DFT results

We ran harmonic transition-state theory on r2SCAN+rVV10//rev-vdW-DF2 on the F-transfer step from adsorbed SiF(CH3)2 to the Mo(110) surface, SiF(CH3)2* → Si(CH3)2* + F* (remark: the same calculation in rev-vdW-DF2 missed its lab check on barriers) and found that its base-10 logarithm of the forward reaction rate constant in s⁻¹ at 200 °C is 7.6, its base-10 logarithm of the forward reaction rate constant in s⁻¹ at 300 °C is 8.6, its base-10 logarithm of the forward reaction rate constant in s⁻¹ at 400 °C is 9.3 and its log10 k_b (s⁻¹ per site, unit coverages) at 300 °C is 8.1.

We ran harmonic transition-state theory on optB88-vdW//rev-vdW-DF2 on the reaction Ru(EtCp)(dmpd)* → Ru(EtCp)* + dmpd* on Ru(10-11) (dmpd: 2,4-dimethylpentadienyl) (remark: the same calculation in rev-vdW-DF2 missed its lab check on barriers; the path may rise further; only an estimate, as no saddle converged) and found that its base-10 logarithm of the forward reaction rate constant in s⁻¹ at 200 °C is 8.0, its base-10 logarithm of the forward reaction rate constant in s⁻¹ at 300 °C is 8.8, its base-10 logarithm of the forward reaction rate constant in s⁻¹ at 400 °C is 9.4, its log10 k_b (s⁻¹ per site, unit coverages) at 300 °C is -20.8 and its log10 of the fraction of gas-phase collisions with the surface that lead to reaction at 300 °C is 0.0.

When CCCC_ad → 2 C2_ad on Ir(211) is calculated with harmonic transition-state theory on rev-vdW-DF2 (remark: this method missed its lab check on barriers), the base-10 logarithm of the forward reaction rate constant in s⁻¹ at 200 °C is 5.8, the base-10 logarithm of the forward reaction rate constant in s⁻¹ at 300 °C is 7.1, the base-10 logarithm of the forward reaction rate constant in s⁻¹ at 400 °C is 8.1 and the log10 k_b (s⁻¹ per site, unit coverages) at 300 °C is -1.5.

When the reaction C2H5* → CH3CH* + H* on Al-terminated θ-CuAl2(001) is calculated with harmonic transition-state theory on RPBE//rev-vdW-DF2, the base-10 logarithm of the forward reaction rate constant in s⁻¹ at 200 °C is -3.3, the base-10 logarithm of the forward reaction rate constant in s⁻¹ at 300 °C is -0.5, the base-10 logarithm of the forward reaction rate constant in s⁻¹ at 400 °C is 1.5 and the log10 k_b (s⁻¹ per site, unit coverages) at 300 °C is 0.7.

We ran harmonic transition-state theory on RPBE//rev-vdW-DF2 on the dissociation of adsorbed SiF3CH3 into adsorbed CH3 and SiF3 on the Si-terminated CoSi2(111) surface (remark: the reactant is unbound in this method, so this means little) and found that its base-10 logarithm of the forward reaction rate constant in s⁻¹ at 200 °C is -14.1, its base-10 logarithm of the forward reaction rate constant in s⁻¹ at 300 °C is -9.6 and its base-10 logarithm of the forward reaction rate constant in s⁻¹ at 400 °C is -6.5.

When the H-transfer step from adsorbed CH2CC to the Ni(111) surface, CH2CC* → CHCC* + H* is calculated with harmonic transition-state theory on r2SCAN+rVV10//rev-vdW-DF2 (remark: the same calculation in rev-vdW-DF2 missed its lab check on barriers), the base-10 logarithm of the forward reaction rate constant in s⁻¹ at 200 °C is 3.9, the base-10 logarithm of the forward reaction rate constant in s⁻¹ at 300 °C is 5.5, the base-10 logarithm of the forward reaction rate constant in s⁻¹ at 400 °C is 6.6 and the log10 k_b (s⁻¹ per site, unit coverages) at 300 °C is 6.9.

When the reaction cyclo[CH2CH2CH2CH2CH]* → cyclo[CH2CH2CH2CHCH]* + H* on Co(0001) is calculated with harmonic transition-state theory on optB88-vdW//rev-vdW-DF2 (remark: the same calculation in rev-vdW-DF2 missed its lab check on barriers), the base-10 logarithm of the forward reaction rate constant in s⁻¹ at 200 °C is 12.1, the base-10 logarithm of the forward reaction rate constant in s⁻¹ at 300 °C is 12.3, the base-10 logarithm of the forward reaction rate constant in s⁻¹ at 400 °C is 12.4 and the log10 k_b (s⁻¹ per site, unit coverages) at 300 °C is 8.3.

We ran harmonic transition-state theory on r2SCAN+rVV10//rev-vdW-DF2 on the reaction Ti(CH3CH(CH3)O)(CH3C(CH3)O)* → Ti(CH3CH(CH3)O)* + CH3C(CH3)O* on Si-terminated C49-TiSi2(021) (axes a < c < b) (remark: the same calculation in rev-vdW-DF2 missed its lab check on barriers; the surface itself rearranges) and found that its base-10 logarithm of the forward reaction rate constant in s⁻¹ at 200 °C is 0.3, its base-10 logarithm of the forward reaction rate constant in s⁻¹ at 300 °C is 2.5, its base-10 logarithm of the forward reaction rate constant in s⁻¹ at 400 °C is 4.1 and its log10 k_b (s⁻¹ per site, unit coverages) at 300 °C is 8.8.

We ran harmonic transition-state theory on r2SCAN+rVV10//rev-vdW-DF2 on the decomposition of chemisorbed or physisorbed CH3CH(CH3)N to surface-bound CH3C(CH3)N and H on Al/Ni-terminated NiAl(110) (remark: the same calculation in rev-vdW-DF2 missed its lab check on barriers) and found that its base-10 logarithm of the forward reaction rate constant in s⁻¹ at 200 °C is 5.9, its base-10 logarithm of the forward reaction rate constant in s⁻¹ at 300 °C is 7.1, its base-10 logarithm of the forward reaction rate constant in s⁻¹ at 400 °C is 8.0 and its log10 k_b (s⁻¹ per site, unit coverages) at 300 °C is 7.0.

We ran harmonic transition-state theory on RPBE//rev-vdW-DF2 on the reaction Al(C2H5)2* + TiCpCl3* → Al(C2H5)2Cl* + TiCpCl2* on Al-terminated Al3Ti(110) (remark: a lower minimum lies just before the saddle) and found that its log10 of the forward rate coefficient in s⁻¹ per surface site at 200 °C, for unit coverages of the reactants is 5.7, its log10 of the forward rate coefficient in s⁻¹ per surface site at 300 °C, for unit coverages of the reactants is 6.6 and its log10 of the forward rate coefficient in s⁻¹ per surface site at 400 °C, for unit coverages of the reactants is 7.2.

We ran harmonic transition-state theory on RPBE//rev-vdW-DF2 on the reaction Ta(Cp)* + H* → Ta* + CpH* on Al-terminated Al3Ta(110) (remark: only an estimate, as no saddle converged) and found that its log10 of the forward rate coefficient in s⁻¹ per surface site at 200 °C, for unit coverages of the reactants is -12.9, its log10 of the forward rate coefficient in s⁻¹ per surface site at 300 °C, for unit coverages of the reactants is -8.3, its log10 of the forward rate coefficient in s⁻¹ per surface site at 400 °C, for unit coverages of the reactants is -5.1 and its log10 k_b (s⁻¹ per site, unit coverages) at 300 °C is 13.1.

We ran harmonic transition-state theory on r2SCAN+rVV10//rev-vdW-DF2 on the elementary step cyclo[CH(O)CH2CH2CHCHCH2CH2CH]* + O* -> cyclo[C(O)CH2CH2CHCHCH2CH2CH]* + OH* on the Cu(111) surface (remark: the same calculation in rev-vdW-DF2 missed its lab check on barriers) and found that its log10 of the forward rate coefficient in s⁻¹ per surface site at 200 °C, for unit coverages of the reactants is 4.0, its log10 of the forward rate coefficient in s⁻¹ per surface site at 300 °C, for unit coverages of the reactants is 5.7, its log10 of the forward rate coefficient in s⁻¹ per surface site at 400 °C, for unit coverages of the reactants is 6.9 and its log10 k_b (s⁻¹ per site, unit coverages) at 300 °C is -3.6.

We ran harmonic transition-state theory on rev-vdW-DF2 on the Cl-transfer step from adsorbed SiCl2 to the Rh(211) surface, SiCl2* → SiCl* + Cl* (remark: this method missed its lab check on barriers) and found that its base-10 logarithm of the forward reaction rate constant in s⁻¹ at 200 °C is 12.2, its base-10 logarithm of the forward reaction rate constant in s⁻¹ at 300 °C is 12.2, its base-10 logarithm of the forward reaction rate constant in s⁻¹ at 400 °C is 12.3, its log10 k_b (s⁻¹ per site, unit coverages) at 300 °C is 1.8 and its log10 of the fraction of gas-phase collisions with the surface that lead to reaction at 300 °C is 0.0.

When the reaction Ni(CH3NC(CH3)NCH2)* → Ni* + CH3NC(CH3)NCH2* on Ni-terminated δ-Ni2Si(100) (axes b < a < c) is calculated with harmonic transition-state theory on rev-vdW-DF2 (remark: this method missed its lab check on barriers), the base-10 logarithm of the forward reaction rate constant in s⁻¹ at 200 °C is 9.4, the base-10 logarithm of the forward reaction rate constant in s⁻¹ at 300 °C is 10.0, the base-10 logarithm of the forward reaction rate constant in s⁻¹ at 400 °C is 10.5 and the log10 k_b (s⁻¹ per site, unit coverages) at 300 °C is 9.7.

When the reaction Al(CH3)ClF* → AlClF* + CH3* on Al/Ir-terminated IrAl(110) is calculated with harmonic transition-state theory on RPBE//rev-vdW-DF2 (remark: an earlier saddle may be higher), the base-10 logarithm of the forward reaction rate constant in s⁻¹ at 200 °C is 9.2, the base-10 logarithm of the forward reaction rate constant in s⁻¹ at 300 °C is 9.9, the base-10 logarithm of the forward reaction rate constant in s⁻¹ at 400 °C is 10.3, the log10 k_b (s⁻¹ per site, unit coverages) at 300 °C is 7.7 and the log10 of the fraction of gas-phase collisions with the surface that lead to reaction at 300 °C is 0.0.

We ran harmonic transition-state theory on RPBE//rev-vdW-DF2 on the surface step SiI2OC(CH3)(CHC(CH3)(O))* → SiIOC(CH3)(CHC(CH3)(O))* + I* on the Si-terminated NiSi2(111) surface and found that its base-10 logarithm of the forward reaction rate constant in s⁻¹ at 200 °C is 6.4, its base-10 logarithm of the forward reaction rate constant in s⁻¹ at 300 °C is 7.5, its base-10 logarithm of the forward reaction rate constant in s⁻¹ at 400 °C is 8.3 and its log10 k_b (s⁻¹ per site, unit coverages) at 300 °C is 5.0.